Cu₂V₂O₇ (space group P2₁/c, monoclinic), gap: HSE06, wavelength: 193, period: 100, width: 30, height: 150 by r²SCAN+U with the gap of HSE06, with independent particles => film refractive index at 193 nm 2.45, film extinction coefficient at 193 nm 1.30
K2BaYSe3I (space group P21/m) by HSE06 => computed minimum direct band gap 2.87 eV